First-principles data

[DFT (r2SCAN)] Al4 Ge3 O12 in C2/c: bulk modulus B = 157 GPa